DFT results

- In-substituted Al0.75Sc0.25N in the rocksalt structure (In cation-site fraction 16.7%), cell and ions relaxed to zero stress, single Al28Sc12In8N48 SQS cell: r²SCAN+rVV10 mean Bader charge of Al 2.52 e, mean Bader charge of Sc 1.91 e, mean Bader charge of In 1.67 e, mean Bader charge of N -2.22 e
- Ca+Ta co-substituted rocksalt AlN (cation-site fractions: 16.7% Ca, 8.33% Ta), cell and ions relaxed to zero stress, single Al36Ca8Ta4N48 SQS cell: r²SCAN+rVV10 mean Bader charge of Al 2.52 e, mean Bader charge of Ta 2.62 e, mean Bader charge of Ca 1.40 e, mean Bader charge of N -2.34 e
- h-BN-like AlN with 33.3% Cr substitution on the cation sublattice, layers constrained to be planar, cell and ions relaxed to zero stress, single Al32Cr16N48 SQS cell: r²SCAN+rVV10 (remark: an electronic state is unsure) mean Bader charge of Al 2.52 e, mean Bader charge of Cr 1.58 e, mean Bader charge of N -2.21 e
- HfO2 + 6.25 at.% Al (cation basis), orthorhombic Pbca, antipolar, with 1.56% of O sites empty to balance the dopant charge, in-plane lattice fixed to the polar phase's (001) plane at +2% biaxial strain, most stable orientation of this phase, one Hf30Al2O63 special quasirandom structure: r²SCAN+rVV10 mean Bader charge of Al 2.59 e, mean Bader charge of Hf 2.73 e, mean Bader charge of O -1.38 e
- yttrium-doped zinc blende Al0.75Sc0.25N, 8.33 at.% on the cation sublattice, cell and ions relaxed to zero stress, single Al32Sc12Y4N48 SQS cell: r²SCAN+rVV10 mean Bader charge of Al 2.48 e, mean Bader charge of Sc 1.86 e, mean Bader charge of Y 1.95 e, mean Bader charge of N -2.28 e
- Ca+Ta co-substituted rocksalt AlN (cation-site fractions: 4.17% Ca, 2.08% Ta), cell and ions relaxed to zero stress, single Al45Ca2TaN48 SQS cell: r²SCAN+rVV10 mean Bader charge of Al 2.54 e, mean Bader charge of Ta 2.68 e, mean Bader charge of Ca 1.36 e, mean Bader charge of N -2.49 e
- layered hexagonal (held flat) Al0.67Sc0.33N with Ca on 2.08% of the cation sites and Hf on 2.08% of the cation sites, stress-free, one quasi-random Al30Sc16HfCaN48 cell: r²SCAN+rVV10 mean Bader charge of Al 2.51 e, mean Bader charge of Sc 1.88 e, mean Bader charge of Ca 1.38 e, mean Bader charge of Hf 2.36 e, mean Bader charge of N -2.27 e
- wurtzite-structure AlN with 6.25% cation-site occupancy by zirconium and 2.08% charge-compensating metal-site vacancies, (0001) film, εxx = εyy = 0%, single SQS cell (Al44Zr3N48): r²SCAN+rVV10 mean Bader charge of Al 2.50 e, mean Bader charge of Zr 2.31 e, mean Bader charge of N -2.44 e
- h-BN-like Al0.75Sc0.25N with 16.7% Ga substitution on the cation sublattice, layers constrained to be planar, cell and ions relaxed to zero stress, single Al28Sc12Ga8N48 SQS cell: r²SCAN+rVV10 mean Bader charge of Al 2.51 e, mean Bader charge of Ga 1.71 e, mean Bader charge of Sc 1.88 e, mean Bader charge of N -2.22 e
- O-doped wurtzite Al0.67Sc0.33N with O on 6.25% of anion sites and charge-compensating vacancies on 2.08% of cation sites, cell and ions relaxed to zero stress, single Al31Sc16N45O3 SQS cell: r²SCAN+rVV10 mean Bader charge of Al 2.50 e, mean Bader charge of Sc 1.89 e, mean Bader charge of N -2.29 e, mean Bader charge of O -1.58 e
- non-polar orthorhombic (Pbcn) HfO2 with Al on 6.25% of the cation sites, compensating vacancies on 1.56% of the O sites and uncompensated vacancies on 1.56% of the O sites, cell and ions relaxed to zero stress, single Hf30Al2O62 SQS cell: r²SCAN+rVV10 mean Bader charge of Al 2.60 e, mean Bader charge of Hf 2.69 e, mean Bader charge of O -1.39 e
- wurtzite Al0.67Sc0.33N with Mg on 4.17% of the cation sites and Si on 4.17% of the cation sites, stress-free, one quasi-random Al28Sc16Si2Mg2N48 cell: r²SCAN+rVV10 mean Bader charge of Al 2.49 e, mean Bader charge of Sc 1.88 e, mean Bader charge of Si 3.12 e, mean Bader charge of Mg 1.69 e, mean Bader charge of N -2.28 e
- P42/nmc-phase Hf0.5Zr0.5O2 whose cation sites are 6.25% Al and whose O sites are 1.56% vacant, the vacancies compensating the dopant, in-plane lattice fixed to the polar phase's (111) plane at 0% biaxial strain, most stable orientation of this phase, one Hf15Zr15Al2O63 special quasirandom structure: r²SCAN+rVV10 (remark: the tetragonal cell is distorted, and is tetragonal only on average) mean Bader charge of Al 2.59 e, mean Bader charge of Hf 2.73 e, mean Bader charge of Zr 2.70 e, mean Bader charge of O -1.37 e
- Lu-substituted Al0.75Sc0.25N in the rocksalt structure (Lu cation-site fraction 2.08%), cell and ions relaxed to zero stress, single Al35Sc12LuN48 SQS cell: r²SCAN+rVV10 mean Bader charge of Al 2.53 e, mean Bader charge of Sc 1.89 e, mean Bader charge of Lu 1.93 e, mean Bader charge of N -2.36 e
- zb-AlN:Sr,Zr with Sr on 16.7% and Zr on 16.7% of cation sites, cell and ions relaxed to zero stress, single Al32Sr8Zr8N48 SQS cell: r²SCAN+rVV10 mean Bader charge of Al 2.47 e, mean Bader charge of Zr 2.24 e, mean Bader charge of Sr 1.42 e, mean Bader charge of N -2.26 e
- tetragonal (P42/nmc) HfO2 with Al on 6.25% of the cation sites and Nb on 6.25% of the cation sites, clamped to the polar phase's (001) plane at -2% biaxial strain, in its own lowest orientation, one quasi-random Hf28Al2Nb2O64 cell: r²SCAN+rVV10 (remark: the tetragonal cell is distorted, and is tetragonal only on average) mean Bader charge of Al 2.59 e, mean Bader charge of Hf 2.72 e, mean Bader charge of Nb 2.88 e, mean Bader charge of O -1.36 e
- AlN with dual cation substitution by Ca (8.33%) and Si (8.33%) in the layered-hexagonal (h-BN-type) phase, layers held planar, +3% biaxial strain relative to the wurtzite phase's (0001) plane, one Al40Ca4Si4N48 SQS cell: r²SCAN+rVV10 mean Bader charge of Al 2.52 e, mean Bader charge of Ca 1.36 e, mean Bader charge of Si 3.16 e, mean Bader charge of N -2.48 e
- Sc-substituted wurtzite AlN (41.7% cation-site substitution), cell and ions relaxed to zero stress, single Al28Sc20N48 SQS cell: r²SCAN+rVV10 mean Bader charge of Al 2.49 e, mean Bader charge of Sc 1.88 e, mean Bader charge of N -2.24 e
- Mg+Hf co-substituted rocksalt AlN (cation-site fractions: 12.5% Mg, 12.5% Hf), cell and ions relaxed to zero stress, single Al36Mg6Hf6N48 SQS cell: r²SCAN+rVV10 mean Bader charge of Al 2.53 e, mean Bader charge of Hf 2.40 e, mean Bader charge of Mg 1.71 e, mean Bader charge of N -2.41 e
- zb-AlN:Zn,Ti with Zn on 16.7% and Ti on 16.7% of cation sites, cell and ions relaxed to zero stress, single Al32Zn8Ti8N48 SQS cell: r²SCAN+rVV10 mean Bader charge of Al 2.49 e, mean Bader charge of Ti 2.02 e, mean Bader charge of Zn 1.08 e, mean Bader charge of N -2.18 e
- polar orthorhombic (Pca21) ZrO2 with Al on 6.25% of the cation sites and compensating vacancies on 1.56% of the O sites, (001) film at -1% biaxial strain, one quasi-random Zr30Al2O63 cell: r²SCAN+rVV10 mean Bader charge of Al 2.60 e, mean Bader charge of Zr 2.69 e, mean Bader charge of O -1.36 e
- Al0.75Sc0.25N with dual cation substitution by Ca (2.08%) and Zr (2.08%) in the layered-hexagonal (h-BN-type) phase, layers held planar, cell and ions relaxed to zero stress, single Al34Sc12ZrCaN48 SQS cell: r²SCAN+rVV10 mean Bader charge of Al 2.51 e, mean Bader charge of Sc 1.88 e, mean Bader charge of Ca 1.38 e, mean Bader charge of Zr 2.34 e, mean Bader charge of N -2.33 e
- h-BN-like AlN with 41.7% Cr substitution on the cation sublattice, layers constrained to be planar, cell and ions relaxed to zero stress, single Al28Cr20N48 SQS cell: r²SCAN+rVV10 (remark: an electronic state is unsure) mean Bader charge of Al 2.52 e, mean Bader charge of Cr 1.58 e, mean Bader charge of N -2.13 e
- AlN with dual cation substitution by Mg (25%) and Ti (25%) in the layered-hexagonal (h-BN-type) phase, layers held planar, cell and ions relaxed to zero stress, single Al24Mg12Ti12N48 SQS cell: r²SCAN+rVV10 mean Bader charge of Al 2.52 e, mean Bader charge of Mg 1.71 e, mean Bader charge of Ti 2.05 e, mean Bader charge of N -2.20 e